DFT results

Si4C3Ge (No. 121), +0.8% uniaxial strain along [001] / LDA / volume: 12 Å³ per atom
PbSrNa2Br6 (No. 146) / r²SCAN+SOC / volume: 34 Å³ per atom